First-principles data

| crystal | system | functional | remark | result |
|---|---|---|---|---|
| second transition state in the aqueous oxidation of the Si-Sb bond of SiH2(OH)-SbH2 (a cluster model of antimony-doped silicon) by H2O2 with NH3 | 3 further explicit waters, etchant at 1 mol/L, its parts already together, multistep oxidation; at this point: Si-Sb breaks | B3LYP-D4/C-PCM | - | Si-Sb distance (bond to the leaving group) 3.711 Å; magnitude of the imaginary frequency 49 cm-1 |
| homogeneous gas reaction in which MoH(O)₂F and SiH₄ swap ligands to yield MoH₂(O)₂ and SiH₃F | - | transition-state theory with Eckart tunneling on PW6B95-D3(BJ)//ωB97X-D3(BJ) | not checked against measurements | log10 of the rate constant in cm³ molecule⁻¹ s⁻¹ (100 °C, high-pressure limit) -21.9; log10 of the rate constant in cm³ molecule⁻¹ s⁻¹ (200 °C, high-pressure limit) -20.1; log10 of the rate constant in cm³ molecule⁻¹ s⁻¹ (300 °C, high-pressure limit) -18.9; log10 of the rate constant in cm³ molecule⁻¹ s⁻¹ (400 °C, high-pressure limit) -18.0 |